With rev-vdW-DF2 with spin-orbit coupling, we obtain for two-layer SnS2 with antiparallel alignment and atomic planes ordered AbC AcB from bottom to top (layers pressed together at 8 GPa, registry given from bottom to top, anions as capital letters) (remark: not checked against measurements) an E_VBM − E_vac (top-side vacuum, k at 0.38 of Γ→K) of -6.469 eV, a contribution of layer 1 from the bottom to the valence band maximum of 52 %, a contribution of layer 2 from the bottom to the valence band maximum of 48 %, a CBM energy at the M point referenced to the top-surface vacuum level of -5.447 eV, a layer-resolved CBM weight (layer 1, numbered bottom to top) of 24 % and a layer-resolved CBM weight (layer 2, numbered bottom to top) of 76 %.
Calculations on gaseous MoHCl3 (name: trichlorohydridomolybdenum) with B2GP-PLYP-D3(BJ)//ωB97X-D3(BJ) (remark: the singlet is spin-contaminated, so the true gap is probably about twice this) yield a singlet–triplet electronic energy gap (E_S − E_T) of 0.38 eV.
Calculations on the O atom (of those within 4 Å) whose 1s level changes most at an O vacancy holding one H (charge +1) in underdense amorphous InGaZnO4 of density 5.24 g/cm³ with HSE06 ΔSCF on r2SCAN geometries (remark: not checked against measurements; a learned potential made the glass; without the cell's charged background, about 0.2 eV higher per unit of positive charge; some sites aren't minima in HSE06; some sites include a lasting rearrangement of the glass) yield a mean shift in O 1s core-electron binding energy (ΔCEBE) across 24 sites, measured from the oxygen average in the defect-free film of 0.23 eV, a lowest of 24 site-resolved oxygen 1s binding-energy shifts, with the oxygen mean in the defect-free film taken as zero of -0.92 eV, a maximum ΔE_B(O 1s) over 24 sites, referenced to the mean for O in the defect-free film of 1.09 eV, an O 1s core-level binding energy shift relative to the O average in the defect-free film, averaged over the 5 sites bonded to 1 Ga and 2 Zn of 0.27 eV and an O 1s BE shift vs. the defect-free film's O mean (average of the 6 sites with 1 In, 1 Ga, and 1 Zn nearest neighbors) of 0.24 eV.
Calculations on the asymmetric 52.2° grain boundary (5 -11 3)/(-5 -9 7) (Σ31) in fluorite CoSi2 with r2SCAN + Landauer transport (remark: this method missed its lab check on pure metals' clean boundaries; may depend on the cell's size) yield a resistance–area product (RA) of 2.23 fΩ m², a R̄ (incident from (5 -11 3) grain) of 64.1 %, a R̄ (incident from (-5 -9 7) grain) of 64.8 % and a Landauer conductance per unit area of 0.2889 ×10¹⁵ S/m².
With ωB97M-V//ωB97X-D3(BJ), we obtain for gaseous Mo(OMe)4 (name: tetramethoxomolybdenum) (remark: not checked against measurements; a ground state's spin is unsure) an ionization energy (adiabatic) of 6.22 eV, an AEA of 0.88 eV and a VDE of the anion of 2.34 eV.
With RPBE//rev-vdW-DF2, we obtain for a layer of ethylbenzene adsorbed on the Ru(10-11) surface (0.93 nm² cell, PhEt: ethylbenzene) (remark: not checked against measurements) a ΔE_ads per adsorbate (mean, 1.1 nm^-2, negative = exothermic) of -0.70 eV, a ΔE_ads per adsorbate (mean, 2.2 nm^-2, negative = exothermic) of -0.06 eV and a ΔE_ads per adsorbate (mean, 3.2 nm^-2, negative = exothermic) of 0.87 eV.
Calculations on the reaction TiCpCl3* + Al* → TiCpCl2* + AlCl* on Al-terminated γ-TiAl(110) with harmonic transition-state theory on RPBE//rev-vdW-DF2 (remark: may include the slab's own magnetism) yield a log10 of the forward rate constant in site⁻¹ s⁻¹ at 200 °C and unit coverages of 9.4, a log10 of the forward rate constant in site⁻¹ s⁻¹ at 300 °C and unit coverages of 9.9, a log10 of the forward rate constant in site⁻¹ s⁻¹ at 400 °C and unit coverages of 10.3 and a base-10 logarithm of the per-site reverse rate constant in s⁻¹ at 300 °C and unit coverages of -0.6.
With a collision-limit estimate on ωB97M-V//PBE0-D3(BJ), we obtain for the gas-phase reaction Nb(O)Et3 → Nb(O)Et2 + Et (remark: not checked against measurements) a log10 k_∞ (s⁻¹), upper bound, 200 °C of -9.8, a log10 k_∞ (s⁻¹), upper bound, 300 °C of -4.8 and a log10 k_∞ (s⁻¹), upper bound, 400 °C of -1.3.
With harmonic transition-state theory on rev-vdW-DF2, we obtain for the surface reaction Al(CH3CH(CH2)CH3)(CH2CHCH2)(ads) → Al(CH2CHCH2)(ads) + CH3CH(CH2)CH3(ads) on NiAl(110), Al/Ni-terminated (remark: this method missed its lab check on barriers) a lg(k_fwd/s⁻¹) at 200 °C of 5.9, a lg(k_fwd/s⁻¹) at 300 °C of 7.1, a lg(k_fwd/s⁻¹) at 400 °C of 7.9 and a base-10 logarithm of the per-site reverse rate constant in s⁻¹ at 300 °C and unit coverages of 11.0.
With ωB97M-V without VV10//ωB97X-D3(BJ), we obtain for gaseous HfO2 (name: hafnium dioxide) an electric dipole moment of 8.39 D.
Calculations on the band of the O-H stretch of hydrogen-bonded OH bonded to two Al (the lower in wavenumber of 2 such; one mode per cell) at the reacting site after the step O-H* + SiMe3(NMe2) → O-SiMe3* + HNMe2 on hydroxylated alpha-Al2O3 (0001) carrying 15.3 × 10¹⁴ bridging OH/cm² (in-plane cell area of 1.4 nm²) with rev-vdW-DF2 (remark: not checked against measurements; the product may have lower forms) yield an out-of-plane IR intensity per cell of 0.1 km/mol.
Calculations on CH3C(O)NCH2(ads) → CH3C(O)NCH(ads) + H(ads) on the Cu(111) surface with rev-vdW-DF2 (remark: this method missed its lab check) yield a transition-state energy relative to the adsorbed reactant of 1.30 eV and a transition-state energy referenced to the vapor-phase reactant of -0.02 eV.
With r2SCAN-D4//ωB97X-D3(BJ), we obtain for the gas-phase dissociation SnCl4(PMe3) → SnCl3(PMe3) + Cl (remark: not checked against measurements) a D_0 of 3.31 eV.
With r2SCAN-D4//PBE0-D3(BJ), we obtain for the gas-phase reaction HfH4 + NH3 → HfH3(NH2) + H2 (remark: not checked against measurements; the reactants first form a complex; the barrier from the reactants' complex may be much higher) a ΔH^‡ at 298 K for one step, referenced to isolated reactants of -41.5 kJ/mol.
With r2SCAN+rVV10, we obtain for one Au atom on free-standing monolayer 1T-ZrS2 with one S vacancy in the upper face (where it lands from above, in a periodic sheet of 47 atoms) (remark: the spin state depends on the k-mesh) a highest occupied eigenvalue aligned to the electrostatic vacuum potential on the atom's side of -5.22 eV and a LUMO level, with the atom-side vacuum level as zero of -5.11 eV.
Calculations on the Si–Si oxidation reaction between the HO2⁻ anion and the SiH2(OH)–SiH2F molecular cluster model of silicon in water (reactants plus 3 explicit H2O, etchant conc. 1 M, multistep oxidative route) with PBE0-D3(BJ)/SMD//B3LYP-D4 (remark: this method missed its lab check) yield a G_rel of the reactant complex (RC) at 25 °C, with the infinitely separated reactants set to zero of -21.8 kJ/mol, a relative Gibbs free energy of TS1 (Si-O bond forming and 2 H transfers, 25 °C, separated reactants set to zero) of -7.2 kJ/mol, a Gibbs energy change on forming the intermediate (bond not yet broken) from the isolated reactants at 25 °C of -36.1 kJ/mol, a Gibbs free energy of TS2 (Si–O bond formation, Si–Si and O–O bond cleavage, 3 H transfers) relative to the separated reactants at 25 °C of -14.9 kJ/mol and a ΔG(separated reactants → product complex) at 25 °C of -573.3 kJ/mol.
Calculations on the decomposition of adsorbed CH2CCC to adsorbed CH2C and C2 over Ni/Si-terminated NiSi(111) with 13.0 preadsorbed silicon atoms per square nanometer (in-plane cell area 1.16 nm²) with rev-vdW-DF2 yield a breaking C–C bond length in the transition state of 2.14 Å, an absolute value of the transition-state imaginary frequency, frozen slab of 296 cm-1, a net atomic Bader charges summed over the adsorbate in the transition state of -3.25 e and a change in forward activation energy on including zero-point energy of -0.10 eV.
Calculations on the reaction Si-O + H2O → Si-OH + H-O of one molecule with one Si-O bond in CaMgSi2O6 in the amorphous state (local geometry of one site picked for a low-energy final state: 1.91 Å bond from the attacked Si (5 O ligands) to the leaving O (bound to 2 Si and 1 Mg, angles to the bond 93° and 138°)) with r2SCAN on r2SCAN+rVV10 geometries (remark: barely checked against measurements; a learned potential made the glass; other bonds change too; probably about 0.2 eV too low, to judge by coupled cluster on molecules; the search is unsure in glasses with a metal; the highest of 2 saddles) yield a transition-state energy relative to the gas-phase molecule and pristine glass of 0.57 eV.
With r2SCAN-D4//ωB97X-D3(BJ), we obtain for the gas-phase dissociative ionization e⁻ + PdCpF → PdCp⁺ + F + 2 e⁻ (remark: not checked against measurements; a ground state's spin is unsure) a minimum energy thermochemically required for the reaction at 0 K of 10.86 eV.
With HSE06, we obtain for a Si dangling bond (backed by two Si and one O) with added H near the interface of HfO2/nitrided SiO2 on Si(001) (0.4 Å deep in Si, interface 4, bottom Si(001)/SiO2 interface) (remark: one site in one model; a lower structure may be missing; this method missed its lab check) an energy of the passivation reaction with respect to free H2 molecules, for a Fermi level at the center of the Si bandgap (negative values exothermic) of -1.38 eV.
Calculations on gaseous IrCl(PF3) (name: chloro(trifluorophosphine)iridium) with ωB97X-D3(BJ) yield an Ir–Cl separation of 2.286 Å, an Ir–P separation of 2.160 Å and a Cl-Ir-P bond angle of 178 °.
With HISS, we obtain for a Be substitutional on C in 4H-silicon carbide (at the k site of C, total magnetic moment 0 μ_B for q = +4 and 1 μ_B for q = +3) (remark: it has rearranged away from the named sites; an unsure charge correction; such values missed their lab check) a reorganisation energy λ for q = +4, starting at the q = +3 equilibrium geometry of 0.55 eV, a Huang-Rhys parameter for charge state +4, from the relaxed geometry of charge state +3 of 11, a 1D effective phonon energy ħΩ, charge +4, +4/+3 CCD of 46 meV, a reorganisation energy λ for q = +3, starting at the q = +4 equilibrium geometry of 0.54 eV, a Huang-Rhys parameter for charge state +3, from the relaxed geometry of charge state +4 of 10 and a 1D effective phonon energy ħΩ, charge +3, +4/+3 CCD of 48 meV.
With r2SCAN, we obtain for a Ga atom (bonded to 6 O; 2.98 Å from the defect) at interstitial H (charge -1; as H on metal; nearest metals Ga at 1.5 Å, Ga at 2.9 Å, Ga at 2.9 Å, Ga at 3.0 Å and Ga at 3.3 Å) in Ga2O3 in the amorphous state (remark: such values missed their lab check; a learned potential made the glass; usually not the lowest form at this charge) a nuclear quadrupole coupling constant C_Q of ⁷¹Ga of 8.3 MHz and a quadrupolar asymmetry parameter η_Q of 0.16.
With ωB97M-V/SMD//B3LYP-D4, we obtain for aqueous Si(NH2)3-OSiH3 (before any attack on the bond shown by the dash) a Si(central)–O(leaving) Wiberg index of 0.67, an IAO partial charge of the central Si of 1.79 e, a partial charge on the leaving oxygen from intrinsic atomic orbital analysis of -1.03 e, a HOMO energy of -9.337 eV and a LUMO energy (may be a diffuse state) of 0.830 eV.
With HISS, we obtain for an interstitial O2 molecule in amorphous In-Ga-Zn oxide (In:Ga:Zn = 1:3:6) (averaged over sites neighbouring voids) (remark: a learned potential made the glass; not checked against measurements, and a related check on crystals missed) an effective electron correlation energy (U) of 0.04 eV.
Calculations on the reaction [C4H9O3P]H* + MoCl5 → [C4H9O3P]MoCl4* + HCl at a full inhibitor layer of butylphosphonic acid (bound by BuPO3H2 → PC4H10O3* + H*; 3.8 per nm²) on bare C54-TiSi2(001) (1.57 nm² cell, gas at 10 Pa) with transition-state theory on optB88-vdW//r2SCAN+rVV10 (remark: not checked against measurements; each molecule is taken to wait as the bound ion; from a constrained structure, not a true saddle; the adsorbed precursor is ionized, so this holds only at about one per cell; the constraint may raise the top; the products lie above the transition state; the separated products may be too high; the slab has a lower form; with estimated vibrations) yield a lg(r_net / s⁻¹) per site, competing pathways excluded, T = 250 °C of -2.7, a lg(r_net / s⁻¹) per site, competing pathways excluded, T = 400 °C of 0.4 and a lg(r_net / s⁻¹) per site, competing pathways excluded, T = 550 °C of 0.9.
With CCSD(T)//ωB97X-D3(BJ), we obtain for the gas-phase insertion AlH(CH3)2 + SiH2 → Al(SiH3)(CH3)2 a 298 K reaction enthalpy of -227.2 kJ/mol.
Calculations on gaseous BHCl2 (name: dichloroborane) with binary-encounter-Bethe (BEB) theory on Hartree-Fock orbitals with an ωB97M-V threshold (remark: not checked against measurements) yield an electron-impact ionization rate constant (Maxwellian EEDF, T_e = 2 eV) of 1.1e-16 m³/s, an electron-impact ionization rate constant (Maxwellian EEDF, T_e = 3 eV) of 1.2e-15 m³/s, an electron-impact ionization rate constant (Maxwellian EEDF, T_e = 5 eV) of 9.5e-15 m³/s and an electron-impact ionization rate constant (Maxwellian EEDF, T_e = 10 eV) of 5.4e-14 m³/s.
With LDA, we obtain for wurtzite GaN with Gd on 16.7% of the cation sites ((0001) film at -2% biaxial strain, one quasi-random Ga40Gd8N48 cell) (remark: not checked against measurements) a static relative permittivity ε_r normal to c at constant strain of 10.78 and a static relative permittivity ε_r along c at constant strain of 12.31.
Calculations on one N2 molecule in a-Si:H with C_H = 10 at.% (simulation cell: H12Si108) (energetically preferred site in one glass model, centered 2.22 Å from the nearest atom of the unperturbed network, closest approach N–H at 2.42 Å) with r2SCAN on r2SCAN+rVV10 geometries (remark: not checked against measurements; a learned potential made the glass; for the intact gas, which may also react with the glass) yield a binding energy of the dissolved species in the host (free gas as zero, negative if bound) of 0.41 eV.
With ωB97M-V/C-PCM//B3LYP-D4, we obtain for the oxidation of the Ge-Ge bond in the SiGe cluster model Ge(GeH3)(SiH3)(OH)-GeH3 by aqueous H2O2 (3 additional H2O treated explicitly, etchant at 1 mol dm⁻³, oxidation in one elementary step as an alternative to the lowest route found) (remark: this method missed its lab check; probably too high, as this functional overestimates saddles with a long O-O bond; ωB97M-V's barriers for Ge and SiGe are far above those from measured etch rates) a free energy of activation ΔG_act (25 °C, max. rise from reactants or any prior minimum) of 158.3 kJ/mol.
Calculations on the O vacancy next to a Ti substitutional on Hf in monoclinic hafnia (charge -2, spin 1, on the O site with 4 Hf at a mean 2.20 Å, about C1 symmetry, nucleus: O with 2 Hf at 1.98 to 2.04 Å and 1 Ti at 2.17 Å, 2.17 Å from the atom with the most spin) with HSE06 (remark: the sign means little, as η is near 1) yield a quadrupolar coupling constant χ of oxygen-17 of 0.62 MHz and an electric field gradient asymmetry parameter of 0.97.